According to PBEsol, ilmenite-type ZnGeO3 (R-3) (-2.25% biaxial strain in the (11-20) plane) has a median optical transition energy of 9.611 eV, a strain energy of 10.96 meV atom⁻¹ and a ⟨σ_∥⟩ (tension positive) of -7.771 GPa.

According to PBEsol, WAu4 (I4/m) has an E_f of 0.37 eV per atom.

At the PBEsol level, MgYAg2 (P4/mmm, tetragonal) shows a bulk elastic modulus of 70 GPa.

At the PBEsol level, MgZn2O3 (P3m1, trigonal) shows a C33 of 187.8 GPa, a C44 of 40.29 GPa, a Poisson's ratio (Hill) of 0.358, a polycrystalline longitudinal elastic wave velocity v_l of 6.356 km/s, a transverse elastic wave velocity in the polycrystal of 2.986 km/s and an elastic-constant Debye temperature T_D of 439.3 K.